Crystal, System, Theory, Remark, Segregation energy from an interstitial site in bulk Si (negative if bound) (most stable site) [eV]
interstitial H at the Σ3 (111)[1-10] symmetric tilt grain boundary in diamond-cubic Si, "q = -1, 1 solute atom per 1.16 nm²", HSE06, not checked against measurements; no finite-size charge correction, -0.19